Computed values

Q: What does PBE give for Al_Ga in A15 V₃Ga (1 out of 8)?
A: The lattice parameter a is 4.789 Å, the average bond length at the dopant site (12 nearest neighbors) is 2.672 Å and the atomic volume change ΔΩ/Ω0 is 0.163 %.

Q: What does PBE give for Cu₂O (space group Cmme) (+2.4% biaxial strain in the (110) plane)?
A: The lattice parameter a is 5.840 Å, the lattice constant b is 6.239 Å and the length of lattice vector c is 4.412 Å.

Task: estimate the r²SCAN result for Mg_In (site 2 of 2) in In₂Ga₃Sb₅ (space group Cm) (1 out of 6).
Answer: lattice parameter a 7.693 Å, lattice constant b 4.449 Å, length of lattice vector c 18.42 Å, average bond length at the dopant site (4 nearest neighbors) 2.748 Å and atomic volume change ΔΩ/Ω0 -0.906 %

Task: estimate the r²SCAN result for As_Sn in Si₂GeSn (space group R3m) (1 out of 7).
Answer: lattice parameter a 4.074 Å, length of lattice vector c 20.02 Å, average bond length at the dopant site (4 nearest neighbors) 2.436 Å and atomic volume change ΔΩ/Ω0 -0.939 %

Q: What does r²SCAN give for Cl_S (site 2 of 4) in BeZn₃S₄ (space group P3m1) (1 out of 16) (remark: doubtful: the cell, or its vacuum, may be too small for this result)?
A: The lattice parameter a is 3.753 Å, the length of lattice vector c is 12.22 Å, the average bond length at the dopant site (4 nearest neighbors) is 2.763 Å and the atomic volume change ΔΩ/Ω0 is 2.042 %.

Task: estimate the PBE result for fluorite-type PtAl₂.
Answer: lattice parameter a 5.945 Å
Measurements on PtAl2 (Fm-3m) find a = 5.922 Å (cubic).

Q: What does PBEsol give for As_Te (site 3 of 6) in a sheet of BiSb₃Te₆ (1 out of 18)?
A: The lattice parameter a is 4.225 Å, the lattice constant b is 23.69 Å, the vertical height h between the lowest and highest atoms is 3.940 Å, the average distance from the dopant site to its nearest neighbor is 2.617 Å and the ΔA_atom/A_atom is -1.215 %.

Q: What does PBE give for Sc₄InN₅ (space group R3̄m)?
A: The lattice parameter a is 3.231 Å and the length of lattice vector c is 39.28 Å.

Q: What does PBEsol give for rock-salt ScN (space group Fm-3m)?
A: The lattice parameter a is 4.465 Å, the volumetric mass density is 4.400 g/cm3, the mean nearest-neighbour (NN) spacing is 2.233 Å and the minimum atomic pair distance r_min is 2.233 Å.
In experiments on ScN (Fm-3m), a = 4.502 Å (rocksalt) and the density is 4.21 g/cm³ (cubic, theoretical (fully dense) density).

Task: estimate the r²SCAN result for SnGe2Si5 (space group P3m1).
Answer: lattice parameter a 3.966 Å and length of lattice vector c 13.12 Å

Q: What does PBEsol give for SiC₃ (space group R3m) (-0.75% biaxial epitaxial strain on (0001), i.e. {111} referred to the cubic parent cell)?
A: The lattice parameter a is 2.799 Å and the length of lattice vector c is 14.05 Å.

Q: What does PBEsol give for Pd substituting for Co in C15 TiCo2 (space group Fd-3m) (1 in 16)?
A: The lattice parameter a is 6.600 Å, the average bond length at the dopant site (6 nearest neighbors) is 2.418 Å and the atomic volume change ΔΩ/Ω0 is 2.162 %.

Q: What does PBEsol give for As_Se in CdAl₂Se₄ (space group Fd3̄m) (doped with 12.5% arsenic)?
A: The lattice parameter a is 10.83 Å, the average bond length at the dopant site (4 nearest neighbors) is 2.540 Å and the atomic volume change ΔΩ/Ω0 is 0.290 %.

Task: estimate the PBEsol result for In₂O₃ (space group C2/m).
Answer: lattice parameter a 12.12 Å, lattice constant b 3.314 Å, length of lattice vector c 6.864 Å, volumetric mass density 6.970 g/cm3, mean nearest-neighbour (NN) spacing 2.090 Å and β angle of the conventional unit cell 106.3 deg
When In2O3 (Ia-3) is measured, the density is 7.2 g/cm³.

Task: estimate the PBEsol result for In_Ge in Ge₃N₄ (space group I4̄3d) (doped with 8.33% indium).
Answer: lattice parameter a 6.883 Å, average bond length at the dopant site (4 nearest neighbors) 2.074 Å and atomic volume change ΔΩ/Ω0 3.199 %

Q: What does PBEsol give for Fe_Ni (site 1 of 3) in Pt₂Ni₅ (space group R3̄m) (doped with 20% iron)?
A: The lattice parameter a is 2.618 Å, the length of lattice vector c is 43.13 Å, the average bond length at the dopant site (12 nearest neighbors) is 2.584 Å and the atomic volume change ΔΩ/Ω0 is 1.074 %.

Q: What does r²SCAN give for Ir?
A: The lattice parameter a is 3.854 Å.
Experimentally, it has a = 3.839 Å (fcc, synthetic).

Task: estimate the PBE result for Se_S in CaS (space group F4̄3m) (1 out of 16).
Answer: lattice parameter a 6.325 Å, average bond length at the dopant site (4 nearest neighbors) 2.837 Å and atomic volume change ΔΩ/Ω0 0.820 %

Q: What does PBEsol give for Ge₅Si₂ (space group P1̄)?
A: The lattice parameter a is 3.971 Å, the lattice constant b is 6.869 Å and the length of lattice vector c is 11.89 Å.

Task: estimate the PBEsol result for B1 RbF.
Answer: lattice parameter a 5.609 Å, volumetric mass density 3.931 g/cm3, mean nearest-neighbour (NN) spacing 2.805 Å and avg. distance from Rb to its 6 NNs 2.805 Å
Experimentally, it has a = 5.64 Å (298 K) and a density of 3.844 g/cm³ (NaCl structure, 298 K, X-ray density, X-ray diffraction).

Task: estimate the PBEsol result for Fe substituting for Ga (next to 2 P and 2 Sb) in Ga2AlP2Sb (space group Imm2) (under -2.25% of biaxial strain in the (001) plane ({001} on the underlying tetragonal axes), 1 in 10).
Answer: lattice parameter a 3.920 Å, lattice constant b 3.922 Å, length of lattice vector c 17.43 Å, average bond length at the dopant site (4 nearest neighbors) 2.337 Å and atomic volume change ΔΩ/Ω0 0.178 %

Q: What does PBEsol give for CdTe?
A: The lattice parameter a is 6.502 Å, the volumetric mass density is 5.800 g/cm3, the mean nearest-neighbour (NN) spacing is 2.815 Å and the minimum atomic pair distance r_min is 2.815 Å.
As measured, it has a = 6.48 Å (zincblende, 300 K) and a density of 5.8544 g/cm³ (cubic, single crystal, 298 K).

Q: What does PBE+D3(BJ) give for Bi₂Te₂Se (space group R3̄m)?
A: The lattice parameter a is 4.292 Å, the length of lattice vector c is 29.66 Å, the volumetric mass density is 7.917 g/cm3, the mean nearest-neighbour (NN) spacing is 3.054 Å and the average spacing between adjacent layers is 9.886 Å.
As measured, it has a = 4.28, c = 29.86 Å and a density of 8.08 g/cm³ (kawazulite, calculated from X-ray cell).

Task: estimate the PBEsol result for Sn_In (site 2 of 6) in In₆PAs₃Sb₂ (space group Cm) (1 out of 12).
Answer: lattice parameter a 5.798 Å, lattice constant b 5.764 Å, length of lattice vector c 17.57 Å, average bond length at the dopant site (5 nearest neighbors) 2.874 Å and atomic volume change ΔΩ/Ω0 0.774 %